{"formula": "Mo2Se3Te", "sg": "P3m1", "case": "neutral Se vacancy (site 3 of 3), under -1.5% of biaxial strain in the (0001) plane, 24-atom cell, from the pure elements", "xc": "vdW-DF-cx", "remark": "doubtful: it includes the strain energy of another functional's geometry", "defect formation energy [eV]": 2.95}
{"formula": "Cd₂ZnTe₃(100) surface", "sg": "I-4m2", "case": "9.1 Å thick", "xc": "PBE+D3(BJ)", "electron affinity [eV]": 3.63}
{"formula": "trigonal Te(0001) surface", "sg": "P3₁21", "case": "6.0 Å thick", "xc": "PBEsol", "valence band maximum below the vacuum level [eV]": 5.41, "experimental value": "Te (P3121): ionisation energy 4.9 eV (photoemission threshold)"}
{"formula": "HfSn₄S₁₀", "sg": "C2/m", "case": "sheet, 2-layer stack", "xc": "PBE+D3(BJ)", "remark": "doubtful: the k-mesh, or the interpolation on it, may be too coarse", "valence band maximum below the vacuum level [eV]": 6.65}
{"formula": "GeSb₂Se₂Te₂", "sg": "R3m", "case": "zinc dopant on an antimony site (Zn_Sb) (site 2 of 2), 1 of 8 replaced", "xc": "AM05", "remark": "doubtful: it includes the strain energy of another functional's geometry", "energy of substitution [eV]": -0.17}
{"formula": "Pb", "sg": "Fm-3m", "xc": "PW91", "density of states within about 0.2 eV of the Fermi energy [states/eV per atom]": 0.493, "mean Fermi speed [10⁵ m/s]": 14.24}
{"formula": "SrMn₂As₂", "sg": "P-3m1", "case": "phosphorus dopant on an arsenic site (P_As), 1 of 12 replaced", "xc": "PBEsol", "remark": "not the ground state", "energy of substitution [eV]": -0.53}
{"formula": "MgZnO₂(11-20) surface", "sg": "P3m1", "case": "9.8 Å thick", "xc": "PBEsol", "average nearest-neighbor distance ⟨dNN⟩ [Å]": 1.928, "z_max − z_min of the slab's atomic positions [Å]": 8.237, "minimum distance between any two atoms [Å]": 1.868}
{"formula": "Zr₄PtZn", "case": "(100) film, ~11 Å thick ({001} of the parent tetragonal lattice), outermost Zr replaced by Ta", "xc": "PBEsol", "average nearest-neighbor distance ⟨dNN⟩ [Å]": 2.732, "height difference Δz between the highest and lowest atoms [Å]": 9.090, "minimum distance d_min from a substitution site to any atom in the rest of the slab [Å]": 2.681}
{"formula": "CsFeS₂", "sg": "Imm2", "case": "neutral oxygen interstitial defect (Oᵢ), 32-atom supercell", "xc": "r2SCAN+rVV10", "total spin magnetic moment of the cell [μB]": 0.000, "maximum local spin moment [μB]": 3.264}
{"formula": "HfZrO₄(100) surface", "sg": "I-4m2", "case": "6.0 Å thick", "xc": "HSE06@PBE", "calculated electronic band gap [eV]": 5.60}
{"formula": "Mg₂SSe", "sg": "R3m", "xc": "PBE", "remark": "doubtful: it includes the strain energy of another functional's geometry", "heat of formation [eV per atom]": -1.24}